[rev-vdW-DF2] hydroxylated α-cristobalite SiO2(101) (single silanols, 4.9 OH/nm²), band of the torsion of OH bonded to Si (one mode per cell) at the reacting site after the step O-SiMe3* + ZrCl4 → O-ZrCl3* + SiMe3Cl (earlier: SiMe3(NMe2) binds at O-H and loses NMe2 as HNMe2), in-plane cell area of 1.6 nm² (remark: not checked against measurements; the product may have lower forms): infrared intensity (per cell, field normal to the surface) = 2.8 km/mol